Calculated properties

Calculations on triclinic C5H10N2S5 in P-1 with r²SCAN+rVV10 yield a ⟨V_Bader⟩(C) of 9.1 Å^3, a ⟨V_Bader⟩(H) of 5.4 Å^3, a ⟨V_Bader⟩(N) of 13.2 Å^3 and a ⟨V_Bader⟩(S) of 26.4 Å^3.
Calculations on rhombohedral F6VW in R-3 with r²SCAN+U yield a ⟨V_Bader⟩(V) of 9.9 Å^3, a ⟨V_Bader⟩(W) of 11.5 Å^3 and a ⟨V_Bader⟩(F) of 14.6 Å^3.
Calculations on tetragonal Cl5ORb2Tc in I4mm with r²SCAN+rVV10 yield a ⟨V_Bader⟩(Rb) of 26.6 Å^3, a ⟨V_Bader⟩(Tc) of 11.6 Å^3, a ⟨V_Bader⟩(O) of 18.6 Å^3 and a ⟨V_Bader⟩(Cl) of 29.4 Å^3.
With r²SCAN, we obtain for TiPd2Zn in Pmmn a ⟨V_Bader⟩(Ti) of 9.8 Å^3, a ⟨V_Bader⟩(Pd) of 18.0 Å^3 and a ⟨V_Bader⟩(Zn) of 12.5 Å^3.
Calculations on Ca3RhPd in Fmmm with r²SCAN yield a ⟨V_Bader⟩(Ca) of 15.5 Å^3, a ⟨V_Bader⟩(Rh) of 36.1 Å^3 and a ⟨V_Bader⟩(Pd) of 38.0 Å^3.
With r²SCAN, we obtain for rhombohedral GaIn2Sr4 in R-3m a ⟨V_Bader⟩(Sr) of 24.8 Å^3, a ⟨V_Bader⟩(In) of 61.0 Å^3 and a ⟨V_Bader⟩(Ga) of 38.4 Å^3.
Calculations on orthorhombic GaGeLaSn in Pmmm with r²SCAN yield a ⟨V_Bader⟩(La) of 21.8 Å^3, a ⟨V_Bader⟩(Ga) of 21.8 Å^3, a ⟨V_Bader⟩(Sn) of 26.9 Å^3 and a ⟨V_Bader⟩(Ge) of 24.8 Å^3.
With r²SCAN, we obtain for hexagonal AgCu3Pd3 in P6_3/m a ⟨V_Bader⟩(Pd) of 15.6 Å^3, a ⟨V_Bader⟩(Cu) of 11.6 Å^3 and a ⟨V_Bader⟩(Ag) of 15.5 Å^3.
With r²SCAN, we obtain for LaRhGe2 in Immm a ⟨V_Bader⟩(La) of 21.3 Å^3, a ⟨V_Bader⟩(Rh) of 20.3 Å^3 and a ⟨V_Bader⟩(Ge) of 20.2 Å^3.
Calculations on Hg3SiO2F6 in P-3m1 with r²SCAN+rVV10 yield a ⟨V_Bader⟩(Hg) of 22.0 Å^3, a ⟨V_Bader⟩(Si) of 2.3 Å^3, a ⟨V_Bader⟩(O) of 15.2 Å^3 and a ⟨V_Bader⟩(F) of 13.8 Å^3.
Calculations on rhombohedral Ir3Mg2Sn in R-3m with r²SCAN yield a ⟨V_Bader⟩(Mg) of 6.2 Å^3, a ⟨V_Bader⟩(Ir) of 25.0 Å^3 and a ⟨V_Bader⟩(Sn) of 17.8 Å^3.
Calculations on tetragonal MgRb2Se4Sn in I-42m with r²SCAN+rVV10 yield a ⟨V_Bader⟩(Rb) of 25.6 Å^3, a ⟨V_Bader⟩(Mg) of 7.1 Å^3, a ⟨V_Bader⟩(Sn) of 20.5 Å^3 and a ⟨V_Bader⟩(Se) of 39.2 Å^3.